| crystal | symmetry | system | method | remark | result |
|---|---|---|---|---|---|
| rhombohedral CrGeMn2S6 | R3, rhombohedral | at a temperature of 300 K | r2SCAN meta-GGA | - | 50% thermal conductivity accumulation frequency at 100 nm grain size 69 cm-1; 90% thermal conductivity accumulation frequency at 100 nm grain size 161 cm-1 |
| Sr2ZnN2 | I4/mmm | at 300 K | r2SCAN meta-GGA | - | a-axis lattice thermal conductivity of a single 100 nm grain 4.7 W/m·K; b-axis κph within one 100 nm crystallite 4.7 W/m·K; intragrain lattice thermal conductivity along c for a grain size of 100 nm 6.0 W/m·K |
| ludwigite-type B2Ni5O10Sn | Pnma, orthorhombic | - | r2SCAN+U | - | vibrational Helmholtz energy A_vib at 50 K 84 meV/atom; vibrational Helmholtz energy A_vib at 100 K 83 meV/atom; vibrational Helmholtz energy A_vib at 200 K 76 meV/atom; vibrational Helmholtz energy A_vib at 298 K 63 meV/atom; vibrational Helmholtz energy A_vib at 600 K -10 meV/atom; vibrational Helmholtz energy A_vib at 1000 K -159 meV/atom |
| orthorhombic AsBePSi | I2_12_12_1, orthorhombic | - | HSE06 + SOC | - | Seebeck coefficient at zero doping and T = 900 K -15 uV/K |
| orthorhombic CrLaMnO8Sr3 | Amm2, orthorhombic | - | r2SCAN+U and HSE06 | signs depend on the cell's orientation | piezoelectric modulus e15 0.21 C m⁻²; piezoelectric modulus e24 0.18 C m⁻²; piezoelectric modulus e31 0.08 C m⁻²; piezoelectric modulus e32 0.01 C m⁻²; piezoelectric modulus e33 -0.38 C m⁻² |
| monoclinic Ac2CN2S2 | C2/m, monoclinic | at a temperature of 600 K | r2SCAN meta-GGA | - | phononic part of the thermal conductivity 3.2 W/m·K; κL (isotopically pure) 3.2 W/m·K; lattice contribution to the thermal conductivity with 100 nm grains 2.3 W/m·K; thermal diffusivity α (lattice only) 1.9 mm²/s; ρc_v 1.68 MJ/(m³ K); anharmonic phonon line width in % of frequency (heat-capacity-weighted average) 4.5 |
| BaSrFe4O8 | P-31m | - | r2SCAN+U | - | gravimetric heat capacity at constant volume (298 K) 0.479 J g⁻¹ K⁻¹ |
| rhombohedral Ba6Ni5O15 | R32, rhombohedral | - | HSE06 hybrid DFT | - | clamped-ion dielectric permittivity ε(∞) 5.05; refractive index n 2.25; birefringence 0.433; R (below Eg) 0.148; electronic dipole polarizability 49.8 Å³ per formula unit |